First-principles data

| formula | space group | theory | bulk modulus [GPa] | measured |
|---|---|---|---|---|
| LaYMg2Ni8 | R3m | r²SCAN | 125 | - |
| Ca₂ZrVO₆ | C2/m | r2SCAN+U | 177 | - |
| ZrInBi | P4/nmm | r2SCAN+rVV10 | 61 | - |
| Ca₃La₂Pt₂ | C2/m | r²SCAN | 32 | - |
| Sc8SbTe3 | Pm | r²SCAN | 73 | - |
| Ca₅RhAg₄ | P4/mmm | r²SCAN | 45 | - |
| NiAs-type IrSb | - | r²SCAN | 178 | - |
| HfMoMn | Imma | r²SCAN | 164 | - |
| Na₃Al(HPO₄)(PO₄)(OH) | C2/m | r²SCAN | 66 | - |
| Y₂AlSi₂ | Immm | r²SCAN | 92 | - |
| Nb₃Mo₅ | Imm2 | r²SCAN | 235 | - |
| BaAuP | Cmcm | r2SCAN+rVV10 | 43 | - |
| Ca₂NF | Fd3̄m | r²SCAN | 76 | - |
| Nb14S5 | Pnma | r²SCAN | 196 | - |
| C₆H₁₂CaN₄O₉S₂ | P1̄ | r2SCAN+rVV10 | 31 | - |
| MgPd₂Ag | P4/mmm | r²SCAN | 125 | - |
| SrMgAg2In2 | P-3m1 | r²SCAN | 49 | - |
| Ca2Pd2Sb | C2/c | r²SCAN | 70 | - |
| C₈H₁₁FeO₅ | P2₁/m | r2SCAN+rVV10 | 26 | - |
| GdTa₃O₉ | P2₁/m | r²SCAN | 148 | - |
| AgAu₅Ga | P4/mmm | r²SCAN | 127 | - |
| MgRuAl₄ | Pmma | r²SCAN | 100 | - |
| YRh₃Ga₂ | P6/mmm | r²SCAN | 162 | - |
| YPd₅Ga₂ | I4/mmm | r²SCAN | 146 | - |
| SrZn₅ | Pnma | r²SCAN | 63 | - |
| CsRbZnSn | P21/m | r²SCAN | 13 | - |
| NaSrRhH₆ | F4̄3m | r²SCAN | 40 | - |
| Sc3AsTe3 | P21/m | r2SCAN+rVV10 | 52 | - |
| gamma-MnS | P6₃mc | r²SCAN | 60 | MnS (Fm-3m): bulk modulus = 81 GPa (298 K, isothermal) |
| La₃Pd₂Zn₂Si₄ | Immm | r²SCAN | 96 | - |
| calcite-type VBO₃ | R3̄c | r2SCAN+U | 204 | - |
| Sr₇Re₄O₁₉ | C2/m | r²SCAN | 116 | - |